DFT results

According to PBE0-D3(BJ) on r²SCAN+rVV10 geometries, the reaction Y-O + H2 → Y-H + H-O of one molecule with one Y-O bond in non-crystalline Y2O3 (at one 2.29 Å bond picked for a low transition state, with the attacked Y bonded to 6 O, and the leaving O to 3 Y at angles of 104° and 151° to the bond) (remark: the same calculation in r2SCAN+rVV10 missed its lab check on reaction energies; a learned potential made the glass; other bonds change too; the search is unsure in glasses with a metal; the attacked bond doesn't fully break) has a reaction energy (from the free gas and the empty glass, negative if favourable) of -0.24 eV.
At the r²SCAN+rVV10//rev-vdW-DF2 level, Al(C2H5)3 adsorbed on Al-terminated θ-CuAl2(001) precovered with 1.1 iPr-amd per nm² (1.83 nm² cell, iPr-amd: N,N'-diisopropylacetamidinate) (remark: the same calculation in rev-vdW-DF2 missed its lab check on clean surfaces; the surface itself rearranges; the layer rearranges into a higher form than its reference, and a lower one may exist) shows an adsorption energy (negative if bound) of -1.28 eV.
According to DD-PBE0 on HSE06 geometries, selenium substituting for silicon (Se_{Si}) in zinc-blende SiGe (an ordered alloy, charge +1, spin 1/2, about Td symmetry, nucleus: Se with 4 Ge at 2.59 to 2.60 Å, part of the defect, 2.59 Å from the atom with the most spin) has a net spin on the atom (in its Voronoi cell) of 0.041 electrons.
According to RPBE//r²SCAN+rVV10, the reaction Hf(OCH3)* + 3 F* → Hf vacancy + HfF3(OCH3)(g) at a top Hf atom (originally bonded to 6 F) on HfF4 surface with (-111) orientation (1.78 nm² cell) (remark: not checked against measurements) has a desorption energy of the etch product of 1.32 eV.
At the PBEsol level, the band of the Mo-Cl stretch of Cl bonded to Mo (mixed with the La-O stretch of O bonded to La and Mo; one mode per cell) at the reacting site after the step MoO2Cl2 → MoO2Cl* + Cl* on bare (0001) surface of hexagonal La2O3 (1.2 nm² cell) (remark: not checked against measurements; the product may have lower forms) shows an infrared intensity (per cell, field normal to the surface) of 0.1 km/mol.
At the HSE06 on r²SCAN geometries level, an O atom (bonded to 2 In and 1 Ga; to 3 In and 1 Ga without the defect; 2.71 Å from the defect) at an O vacancy holding one H (charge +1; as H on metal; the missing O was bonded to 2 In and 1 Ga; nearest metals In at 1.9 Å, Ga at 2.0 Å, In at 2.5 Å, In at 3.4 Å and In at 3.4 Å) in amorphous In-Ga-O with In:Ga = 2:1 (remark: such values missed their lab check; a learned potential made the glass) shows a quadrupole coupling C_Q of ¹⁷O of 5.49 MHz.
At the rev-vdW-DF2 level, an ordered monolayer of the alkyne C10H18 (R-C≡CH → RCC* + ½ H2, R = octyl) on clean Ta(110) (5.21 molecules per nm², 2 per cell) shows a number of gauche bonds in the tails of 0 per cell, a mean number of bonds to the surface of 6 per molecule and a mean bond length from the molecule's C to the surface's Ta of 2.24 Å.
At the r2SCAN level, an In atom (bonded to 6 O; 3.63 Å from the defect) at an O vacancy (charge 0; the missing O was bonded to 2 In and 2 Ga; nearest metals Ga at 1.5 Å, Ga at 1.7 Å, In at 2.5 Å, In at 2.7 Å and In at 3.6 Å) in amorphous In-Ga-O with In:Ga = 3:1 (remark: not checked against measurements; a learned potential made the glass; with the core hole its sign may differ) shows an initial-state In 1s binding-energy shift (relative to its element's mean in the defect-free film) of -0.63 eV and an initial-state In 1s binding-energy shift (relative to the same atom without the defect) of 0.07 eV.